Formula, System, Functional, Remark, "ΔE_rxn per molecule (vs uncoated surface + gas, negative if favourable) [eV]", Bare-surface work function Φ0 [eV]
bare Cu(100), "ordered monolayer of the alkyne C20H38 (R-C≡CH → RCC* + ½ H2, R = octadecyl), 3.94 molecules per nm², 1 per cell", r2SCAN+rVV10 on rev-vdW-DF2 geometries, not checked against measurements, -2.92, 4.66